DFT results

CrNpMoO$_6$ (space group P$\bar{3}$1c, No. 163) was studied in r2SCAN+U shifted to the HSE06 gap, where its static refractive index n(0) equals 2.70, its ε$_∞$ equals 7.31, its refractive index at a wavelength of 589 nm equals 2.92, its long-wavelength refractive-index anisotropy equals 0.237, its Δn(589 nm) equals 0.479 and its direct absorption onset at α = 1 μm⁻¹ equals 1.67 eV.
Na9Co2O7 (space group Pca21) was studied in r2SCAN+U shifted to the HSE06 gap, where its static refractive index n(0) equals 1.73, its ε$_∞$ equals 2.98, its refractive index at a wavelength of 589 nm equals 1.78, its long-wavelength refractive-index anisotropy equals 0.012, its Δn(589 nm) equals 0.013 and its V-number equals 16.
Within r2SCAN+rVV10 shifted to the HSE06 gap, KNaAs$_3$ (space group Fmmm, No. 69) is found to have a static refractive index n(0) of 3.44, an ε$_∞$ of 11.8, a refractive index at a wavelength of 589 nm of 2.22, a long-wavelength refractive-index anisotropy of 1.634, a Δn(589 nm) of 1.064 and a direct absorption onset at α = 1 μm⁻¹ of 0.78 eV.
TcCl$_4$ (space group Pbca, No. 61) was studied in r2SCAN+rVV10 shifted to the HSE06 gap, where its static refractive index n(0) equals 2.16, its ε$_∞$ equals 4.68, its refractive index at a wavelength of 589 nm equals 2.30, its long-wavelength refractive-index anisotropy equals 0.031, its Δn(589 nm) equals 0.035 and its direct absorption onset at α = 1 μm⁻¹ equals 2.73 eV.
Pr$_2$HfS$_5$ (space group Pnma, No. 62) was studied in r2SCAN shifted to the HSE06 gap, where its static refractive index n(0) equals 2.77, its ε$_∞$ equals 7.68, its refractive index at a wavelength of 589 nm equals 3.00, its long-wavelength refractive-index anisotropy equals 0.077, its Δn(589 nm) equals 0.109 and its direct absorption onset at α = 1 μm⁻¹ equals 2.49 eV.
Within r2SCAN shifted to the HSE06 gap, RbB$_3$O$_5$ (space group P2$_1$2$_1$2$_1$, No. 19) is found to have a static refractive index n(0) of 1.53, an ε$_∞$ of 2.35, a refractive index at a wavelength of 589 nm of 1.54, a long-wavelength refractive-index anisotropy of 0.059, a Δn(589 nm) of 0.061 and a V-number of 84.
trigonal CeRb2Cl6 (space group P-3m1) was studied in r2SCAN+rVV10 shifted to the HSE06 gap, where its static refractive index n(0) equals 1.79, its ε$_∞$ equals 3.22, its refractive index at a wavelength of 589 nm equals 1.86, its long-wavelength refractive-index anisotropy equals 0.042, its Δn(589 nm) equals 0.052 and its V-number equals 14.
Rb3K3Bi2 (space group P3m1) was studied in r2SCAN+rVV10 shifted to the HSE06 gap, where its static refractive index n(0) equals 2.88, its ε$_∞$ equals 8.27, its refractive index at a wavelength of 589 nm equals 2.41, its long-wavelength refractive-index anisotropy equals 0.280, its Δn(589 nm) equals 0.186 and its direct absorption onset at α = 1 μm⁻¹ equals 0.53 eV.
Within r2SCAN shifted to the HSE06 gap, Rb$_2$Sn(OH)$_6$ (space group R$\bar{3}$, No. 148) is found to have a static refractive index n(0) of 1.60, an ε$_∞$ of 2.56, a refractive index at a wavelength of 589 nm of 1.61, a long-wavelength refractive-index anisotropy of 0.006, a Δn(589 nm) of 0.006 and a V-number of 60.
Rb3Y3HfSe8 (space group R-3m) was studied in r2SCAN+rVV10 shifted to the HSE06 gap, where its static refractive index n(0) equals 2.31, its ε$_∞$ equals 5.32, its refractive index at a wavelength of 589 nm equals 2.49, its long-wavelength refractive-index anisotropy equals 0.155, its Δn(589 nm) equals 0.234 and its direct absorption onset at α = 1 μm⁻¹ equals 2.76 eV.
Sr2ScSbO6 (space group I4/m) was studied in r2SCAN shifted to the HSE06 gap, where its static refractive index n(0) equals 1.90, its ε$_∞$ equals 3.60, its refractive index at a wavelength of 589 nm equals 1.93, its long-wavelength refractive-index anisotropy equals 0.014, its Δn(589 nm) equals 0.015 and its V-number equals 47.
Within r2SCAN+rVV10 shifted to the HSE06 gap, GaSiTe$_3$ (space group C2/m, No. 12) is found to have a static refractive index n(0) of 3.19, an ε$_∞$ of 10.2, a refractive index at a wavelength of 589 nm of 3.72, a long-wavelength refractive-index anisotropy of 0.356, a Δn(589 nm) of 0.579 and a direct absorption onset at α = 1 μm⁻¹ of 1.58 eV.